When the (31-1) facet of B2O3 (Cc) is calculated with DFT (r2SCAN), the surface energy σ is 0.75 J/m2. Experimentally, B2O3 (phase not stated) has a mean surface energy of 0.096 J/m² (solid). We ran DFT (r2SCAN) on the (101) facet of FeThN2 (P4/mmm) and found that its surface energy σ is 1.52 J/m2. We ran r2SCAN+rVV10 on the (001) facet of Ba3Mn2Cu4As2Te4 (I4/mmm) (remark: may be polar) and found that its surface energy σ is 1.41 J/m2. We ran DFT (r2SCAN) on the (113) facet of Ni4PtCu (Amm2) and found that its surface energy σ is 1.86 J/m2. We ran DFT (r2SCAN) on the (001) facet of LaMoO3 (Pnma) and found that its surface energy σ is 1.47 J/m2. When the (311) facet of Sr3Sc2O6 (Cmcm) is calculated with DFT (r2SCAN), the surface energy σ is 1.13 J/m2. We ran DFT (r2SCAN) on the (211) facet of Al2GeS (I-42d) and found that its surface energy σ is 0.84 J/m2. We ran DFT (r2SCAN) on the (11-20) facet of Zr2Ti6CrMn6Fe9 (R-3m) and found that its surface energy σ is 2.28 J/m2. When the (112) facet of Nb2Tc (I4/mmm) is calculated with DFT (r2SCAN), the surface energy σ is 2.90 J/m2. When the (010) facet of Tc3Mn4Os (Pm) is calculated with DFT (r2SCAN), the surface energy σ is 2.14 J/m2. We ran DFT (r2SCAN) on the (101) surface of NaSbO3 (I41) and found that its surface energy σ is 0.48 J/m2. We ran DFT (r2SCAN) on the (001) facet of LaRh2Ga2 (P4/nmm) and found that its surface energy σ is 1.38 J/m2.